DFT results

CH3CCH adsorbed on Ni-terminated δ-Ni2Si(100) (axes b < a < c) by r²SCAN+rVV10//rev-vdW-DF2 (remark: the same calculation in rev-vdW-DF2 missed its lab check on binding energies) -> harmonic free energy of adsorption at 10 Pa and 200 °C -0.95 eV, harmonic free energy of adsorption at 10 Pa and 300 °C -0.69 eV, harmonic free energy of adsorption at 10 Pa and 400 °C -0.43 eV
pair of neutral Mn and La atoms in vacuum, ΔE = E_pair − ΣE_atom, lowest electronic state identified by scalar-relativistic LDA (remark: not checked against measurements) -> pair potential V(r) at r = 0.3 Å 8642.8 eV, pair potential V(r) at r = 0.35 Å 5815.0 eV, pair potential V(r) at r = 0.4 Å 4070.4 eV, pair potential V(r) at r = 0.45 Å 2892.5 eV, pair potential V(r) at r = 0.5 Å 2058.9 eV, pair potential V(r) at r = 0.6 Å 1103.7 eV
CoSi2 [Fm-3m, cubic], Ta in an interstitial position (Ta_i) by PBEsol + defect scattering theory (remark: not checked against measurements) -> residual resistivity increase per at.% of defects, dilute limit 8.61 μΩ cm per at.%
amorphous In-Ga-Zn oxide (In:Ga:Zn = 1:3:2), O atom (bonded to 2 Ga and 1 Zn; 3.19 Å from the defect) at interstitial H (charge -1; as a hydroxyl; nearest metals Zn at 2.4 Å, In at 2.7 Å, Ga at 2.7 Å, Zn at 2.7 Å and In at 2.8 Å) by HSE06 on r²SCAN geometries (remark: such values missed their lab check; a learned potential made the glass; metals trap two of the electrons, and in HSE06 such forms are almost never as stable as charge +1; includes a lasting rearrangement of the glass; the sign means little, as η is near 1) -> NQCC C_Q for ¹⁷O -4.01 MHz
Rh adatom on Rh(111), 3% biaxial compression by DFT (PBEsol) (remark: not checked against measurements) -> minimum activation energy for surface diffusion by hopping 0.160 eV
rutile-type TiO2 with 2 substitutional Al on the Ti sublattice and 1 vacancy on the O sublattice per 16-formula-unit cell, pseudomorphic (110) film on SnO2, lowest-energy arrangement identified, space group P1, parent rutile axes, a ≤ b by DFT (PBEsol) (remark: not checked against measurements; the rutile cell can't hold a distortion that may lower it; for one orientation of the dopants; undoped rutile TiO2 comes out much too soft; includes local shifts around the defects) -> mean polar off-centring of titanium along the a axis 0.050 Å, b component of the average Ti polar displacement 0.018 Å, average polar shift of Ti in the c direction 0.034 Å
H2* + O* → OH* + H* over Mo(110) at an O precoverage of 10.7 per nm², slab cell with a surface area of 1.12 nm² by rev-vdW-DF2 (remark: not checked against measurements; the layer rearranges into a lower form than its reference; the layer has a lower arrangement that the search missed) -> ΔE_rxn (species adsorbed separately) -0.18 eV
3-layer stack of H-MoTe2 in AbA BcB AbA stacking, site order bottom to top, uppercase = anion, symmetric double-gate doping, Tel = 300 K, fixed ions by DFT (LDA) (remark: not checked against measurements) -> fraction of holes in layer 1 from the bottom at p = 3×10¹³ cm⁻² 0.25, fraction of holes in layer 2 from the bottom at p = 3×10¹³ cm⁻² 0.51, fraction of holes in layer 3 from the bottom at p = 3×10¹³ cm⁻² 0.25, fraction of holes in layer 1 from the bottom at p = 1×10¹³ cm⁻² 0.23, fraction of holes in layer 2 from the bottom at p = 1×10¹³ cm⁻² 0.55, fraction of holes in layer 3 from the bottom at p = 1×10¹³ cm⁻² 0.23